## oxidative attack of H2O2 on the Si–Ge bond of the Si(OH)3–Ge(SiH3)3 cluster model of SiGe in water, 3 more waters included explicitly, 1 mol dm⁻³ etchant, oxidation proceeds stepwise
ωB97M-V/SMD//B3LYP-D4 results
remark: this method missed its lab check; in ωB97M-V/SMD it lies below a neighboring minimum, so is no barrier from that side
G_rel of the Si–O bond-forming, H-transfer transition state TS1 (25 °C, zero at separated reactants): 68.6 kJ mol⁻¹

## Ge–N bond scission by HCl(aq) in the GeF3-NHGe(OH)3 cluster model of an oxidized Ge nitride surface, 3 additional explicit water molecules, 1 M preassociated etchant, associative pathway
LC-ωPBE-D3(BJ)/SMD//B3LYP-D4 results
remark: this method missed its lab check; in ωB97M-V/SMD it lies below a neighboring minimum, so is no barrier from that side
ΔG‡(TS1) vs. separated reactants (Ge–Cl formation, 25 °C): 22.4 kJ mol⁻¹
fourth transition-state free energy with respect to infinitely separated reactants (hydrogen transfer, 25 °C): -53.5 kJ mol⁻¹

## cleavage of the Zr–O bond by HF in water for the ZrF3-OZr(OH)3 cluster model of ZrO2, 3 added explicit waters, c(etchant) = 1 mol/L, via initial addition of the new group to the metal
ωB97M-V/C-PCM//B3LYP-D4 results
remark: this method missed its lab check; includes the metal's uptake of water; the metal may hold too few waters; forms with a further bridge, which can be much lower, were left out
G_rel of the Zr–F bond-forming, H-transfer transition state TS1 (25 °C, zero at separated reactants): -114.6 kJ mol⁻¹
relative Gibbs energy of intermediate 1 (bond intact, new group other than H2O on the metal center, 25 °C, separated reactants = 0): -187.2 kJ mol⁻¹
Gibbs free energy change from the isolated reactants to the second transition state (involving 2 H transfers) at 25 °C: -99.5 kJ mol⁻¹
G(INT2) − G(separated reactants) at 25 °C (bond intact, new non-aqua ligand on the metal): -193.5 kJ mol⁻¹
TS3 free energy vs. free reactants (Zr-O bond rupture, 25 °C): -129.5 kJ mol⁻¹

## the aqueous cleavage of the Si-O bond of SiH(SiH3)2-OH (a cluster model of silicon) by water, 3 further explicit waters, in pure water, associative path
ωB97M-V/C-PCM//B3LYP-D4 results
remark: this method missed its lab check; in ωB97M-V/SMD it lies below a neighboring minimum, so is no barrier from that side
relative Gibbs free energy of TS1 (Si-O bond forming and 2 H transfers, 25 °C, separated reactants set to zero): 97.7 kJ mol⁻¹
Gibbs free energy of the second transition state (H transfer) relative to the separated reactants at 25 °C: 93.6 kJ mol⁻¹

## aqueous oxidation of the Si-Si bond of Si(OH)-Si at a corner of a ten-atom cage cut from silicon and capped with H, as on a (111) face (a cluster model of silicon) by H2SO5, 3 additional explicit water molecules, 1 M preassociated etchant, stepwise oxidation
r2SCAN-D4/SMD//B3LYP-D4 results
remark: this method missed its lab check; in ωB97M-V/SMD it lies below a neighboring minimum, so is no barrier from that side
relative Gibbs free energy of TS1 (Si-O bond forming and 2 H transfers, 25 °C, separated reactants set to zero): 72.2 kJ mol⁻¹

## the aqueous cleavage of the Si-O bond of Si(GeH3)3-OH (a cluster model of SiGe) by water, 3 further explicit waters, in pure water, associative path
LC-ωPBE-D3(BJ)/SMD//B3LYP-D4 results
remark: this method missed its lab check; in ωB97M-V/SMD it lies below a neighboring minimum, so is no barrier from that side; the vibrations don't confirm a saddle
G_rel of the Si–O bond-forming, H-transfer transition state TS1 (25 °C, zero at separated reactants): 90.0 kJ mol⁻¹

## the aqueous cleavage of the Ge-Ge bond of Ge(OH)2F-GeH3 (a cluster model of germanium) by HF2⁻, 3 further explicit waters, etchant at 1 mol/L, associative path
r2SCAN-D4/SMD//B3LYP-D4 results
remark: this method missed its lab check; the vibrations don't confirm a saddle
ΔG‡(TS1) vs. separated reactants (Ge–F formation, 25 °C): 23.9 kJ mol⁻¹

## the aqueous cleavage of the Al-P bond of Al(OH)2(H2O)-PH2 (a cluster model of AlP) by H3PO4, 3 further explicit waters, etchant at 1 mol/L, a path on which the metal first binds the new group
ωB97M-V/SMD//B3LYP-D4 results
remark: this method missed its lab check; in ωB97M-V/SMD it lies below a neighboring minimum, so is no barrier from that side; includes the metal's uptake of water; the metal may hold too few waters
G_rel of the Al–O bond-forming, H-transfer transition state TS1 (25 °C, zero at separated reactants): 2.5 kJ mol⁻¹
Gibbs free energy change from the isolated reactants to the second transition state (involving 3 H transfers) at 25 °C: 2.9 kJ mol⁻¹
G(TS4) − G(separated reactants) for Al-P cleavage at 25 °C: -97.3 kJ mol⁻¹

## the aqueous cleavage of the Ge-Si bond of Ge(SiH3)3-SiH3 (a cluster model of SiGe) by OH⁻ with N(CH3)4⁺, 3 further explicit waters, etchant at 1 mol/L, its parts already together, direct path with no adduct
ωB97M-V/C-PCM//B3LYP-D4 results
remark: this method missed its lab check; in ωB97M-V/SMD it lies below a neighboring minimum, so is no barrier from that side
TS1 Gibbs energy minus the sum of the isolated reactant Gibbs energies (Ge-O formation, Ge-Si scission, T = 25 °C): 122.2 kJ mol⁻¹

## Si–H bond-breaking reaction in the aqueous acid hydrolysis of Si(OH)3-H by H3O⁺, 3 extra explicit H2O, [etchant] = 1 M, associative pathway
LC-ωPBE-D3(BJ)/SMD//B3LYP-D4 results
remark: this method missed its lab check; in ωB97M-V/SMD it lies below a neighboring minimum, so is no barrier from that side; probably too high, as the hydronium must stay beside the bond
G_rel of the Si–O bond-forming, H-transfer transition state TS1 (25 °C, zero at separated reactants): 66.2 kJ mol⁻¹

## the aqueous cleavage of the Sc-O bond of Sc(OH)F(H2O)-OSc(OH)2(H2O) (a cluster model of Sc2O3) by F⁻, 3 further explicit waters, etchant at 1 mol/L, a path on which the metal first binds the new group
PBE0-D3(BJ)/SMD//B3LYP-D4 results
remark: this method missed its lab check; includes the metal's uptake of water; the metal may hold too few waters; forms with a further bridge, which can be much lower, were left out
ΔG‡(TS1) vs. separated reactants (Sc–F formation, 25 °C): -9.9 kJ mol⁻¹
G(TS2) − G(separated reactants) for the Sc–O bond-breaking step at 25 °C: -27.5 kJ mol⁻¹

## the aqueous cleavage of the Ge-O bond of Ge(OH)3-OGe(OH)3 (a cluster model of GeO2) by water, 4 further explicit waters, in pure water, associative path
PBE0-D3(BJ)/SMD//B3LYP-D4 results
remark: this method missed its lab check; in ωB97M-V/SMD it lies below a neighboring minimum, so is no barrier from that side
ΔG‡(TS1) vs. separated reactants (Ge–O formation, 25 °C): 22.2 kJ mol⁻¹
Gibbs free energy of the second transition state (H transfer) relative to the separated reactants at 25 °C: 35.5 kJ mol⁻¹
Gibbs free energy change at 25 °C from the isolated reactants to the third transition state (transfer of hydrogen): 36.7 kJ mol⁻¹
G(TS4) − G(separated reactants) for Ge-O cleavage at 25 °C: 28.9 kJ mol⁻¹